Simulation summary

crystal	symmetry	functional	real permittivity ε′ at 633 nm	absorptive part ε<sub>2</sub> of the complex permittivity for 633 nm light
PdPt<sub>2</sub>Te<sub>4</sub>	C2/m	r²SCAN	-11	19
Zr<sub>2</sub>AuGa<sub>3</sub>	Fmmm	r²SCAN	6.7	20